DFT results

Within GLLB-SC, Mg₄Hf₂SiGeN₈ in No. 1 is found to have a CBM effective mass of 0.34 m0.

Li₂TaNbO₆ in No. 148 was studied in DFT (PBEsol), where its CBM effective mass equals 0.61 m0.

ordered Ga₀.₇₅Al₀.₂₅As in No. 6 was studied in SCAN, where its CBM effective mass equals 0.05 m0.

InGaSSe in R3m (+3% uniaxial strain along [11-20], other dimensions held) was studied in PBE+D3(BJ), where its CBM effective mass equals 0.11 m0.

Within DFT (PBEsol), Mg₄SSe₂Te in No. 25 is found to have a CBM effective mass of 0.21 m0.

BeGeAs₂ in No. 122 was studied in MS2, where its CBM effective mass equals 0.33 m0.

InAlO₃ in No. 155 (+2.25% uniaxial deformation along [11̄00]) was studied in DFT (PBEsol), where its CBM effective mass equals 0.25 m0.

Ga2Al2GeO8 in C2/m (-1.2% uniaxial strain along [001]) was studied in DFT (PBE), where its CBM effective mass equals 0.32 m0.

Within DFT (PBEsol), cadmium diphosphide in No. 98 (+1.5% shear deformation between [110] and [001]) is found to have a CBM effective mass of 0.29 m0.

SnSi₅C₆ in No. 156 was studied in DFT-LDA, where its CBM effective mass equals 0.45 m0.

CaGaGeH in No. 156 was studied in DFT (PBEsol) (remark: doubtful: the gap is so narrow that the bands may be inverted), where its CBM effective mass equals 0.21 m0.

Within DFT (PBEsol), ordered Ga₀.₁₂₅Al₀.₈₇₅N in No. 25 (+1% uniaxial deformation along [001]) is found to have a CBM effective mass of 0.37 m0.